bare InP(110) following fluorine adsorption, 20.4 × 10¹⁴ cm⁻² F added, removal of one surface atom as InF(g), surface area of 1.47 nm² per cell by r2SCAN+rVV10 (remark: not checked against measurements; a rebuilt layer, which a real surface needn't reach; an upper bound) -> energy required for removal at the least strongly held site found, any ligands being taken from the surface 4.29 eV